Computed values

## FrSbO3 [R-3]
r2SCAN+rVV10 results
valence-band hole effective mass within the ab plane: 4.8 mₑ
effective hole mass along the crystallographic c axis: 15 mₑ

## Li4CrAsO6 [C2]
r2SCAN+U results
mh* (∥ a): 3.6 mₑ
effective mass of holes along c*: 18 mₑ
b-axis hole mass mh,b: 21 mₑ